Computed values

r2SCAN+rVV10 run on rocksalt niobium carbide (Fm-3m, cubic) finished: crystal cohesive energy = 7.91 eV per atom [experiment: cohesive energy = 8.17 eV per atom (cubic, atomization energy from thermochemical data at 298 K)]
r2SCAN run on magnetite (iron(II,III) oxide) (Fd-3m, cubic) finished: crystal cohesive energy = 5.25 eV per atom [experiment: cohesive energy = 3364 kJ/mol (298 K)]
RPA run on Heusler SnHfRu2, on the r2SCAN structure finished: crystal cohesive energy = 6.42 eV per atom
r2SCAN run on Al20V2La (Fd-3m, cubic) finished: crystal cohesive energy = 3.93 eV per atom
r2SCAN+rVV10 run on spinel cadmium chromium selenide (Fd-3m, cubic) finished: crystal cohesive energy = 3.63 eV per atom
r2SCAN run on chromium germanium carbide MAX phase finished: crystal cohesive energy = 4.65 eV per atom
r2SCAN run on YGa (Cmcm) finished: crystal cohesive energy = 4.25 eV per atom
r2SCAN run on Li2In2SiSe6 (Cc) finished: crystal cohesive energy = 3.44 eV per atom
r2SCAN+rVV10 run on InPS4 (I-4, tetragonal) finished: crystal cohesive energy = 3.58 eV per atom
r2SCAN run on SnAu2K2S4 (P-1, triclinic) finished: crystal cohesive energy = 3.41 eV per atom
r2SCAN run on C15 ZrFe2 (Fd-3m) finished: crystal cohesive energy = 5.21 eV per atom
r2SCAN run on K2Si2O5 (Cc) finished: crystal cohesive energy = 5.52 eV per atom
r2SCAN run on 2H-tin disulfide finished: crystal cohesive energy = 3.52 eV per atom [experiment: cohesive energy = 3.49 eV per atom (heats of formation)]
RPA run on cotunnite-type lead bromide (Pnma, orthorhombic), on the r2SCAN+rVV10 structure finished: crystal cohesive energy = 2.82 eV per atom [experiment: cohesive energy = 166.3 kcal/mol]
r2SCAN+rVV10 run on Rb3Sb2Br9 (P-3m1, trigonal) finished: crystal cohesive energy = 2.80 eV per atom
r2SCAN run on Sn2ZnSr2OS6 (P-421m, tetragonal) finished: crystal cohesive energy = 4.07 eV per atom
r2SCAN run on K2AgIn3Se6 (C2/c) finished: crystal cohesive energy = 3.18 eV per atom
RPA run on C14 zirconium dialuminide, on the r2SCAN structure finished: crystal cohesive energy = 4.70 eV per atom
r2SCAN run on NASICON-type RbTi2P3O12 finished: crystal cohesive energy = 5.79 eV per atom
RPA run on SrO2 (I4/mmm), on the r2SCAN structure finished: crystal cohesive energy = 4.31 eV per atom
RPA run on CoCO3 (R-3c), on the r2SCAN+U structure finished: crystal cohesive energy = 5.14 eV per atom
r2SCAN run on scheelite-type potassium periodate finished: crystal cohesive energy = 3.00 eV per atom
r2SCAN run on LiFePO4 (lithium iron phosphate) (Pnma, orthorhombic) finished: crystal cohesive energy = 5.21 eV per atom
RPA run on α-SnS (Pnma), on the r2SCAN+rVV10 structure finished: crystal cohesive energy = 3.56 eV per atom [experiment: cohesive energy = 682 kJ/mol, or 3.53 eV per atom (heats of formation)]
r2SCAN+rVV10 run on B2 PtSc (Pm-3m, cubic) finished: crystal cohesive energy = 6.45 eV per atom
r2SCAN+rVV10 run on Th3P4-type zirconium(IV) nitride finished: crystal cohesive energy = 7.14 eV per atom
r2SCAN run on B1 magnesium sulfide finished: crystal cohesive energy = 4.00 eV per atom [experiment: cohesive energy = 185 kcal/mol (298 K)]
r2SCAN+rVV10 run on CdMoTeO6 (cadmium telluromolybdate) (P-421m, tetragonal) finished: crystal cohesive energy = 4.67 eV per atom
r2SCAN+rVV10 run on Nb2C (Pnma) finished: crystal cohesive energy = 7.69 eV per atom [experiment: Nb2C (hexagonal, P63/mmc): cohesive energy = 8.1 eV per atom (atomization energy from thermochemical data at 298 K)]
diffusion Monte Carlo run on 1T-zirconium disulfide, on the r2SCAN+rVV10 structure finished: crystal cohesive energy = 5.75 eV per atom [experiment: cohesive energy = 5.98 eV per atom (heats of formation)]
r2SCAN run on sodium sulfate-V finished: crystal cohesive energy = 4.32 eV per atom [experiment: cohesive energy = 4.26 eV per atom (enthalpy of atomisation at 298.15 K)]
r2SCAN run on Ba(IO3)2·H2O (C2/c, monoclinic) finished: crystal cohesive energy = 3.54 eV per atom